Calculated properties

* MnFe3 (P2/m): PBEsol minimum distance from Fe to any other atom 2.393 Å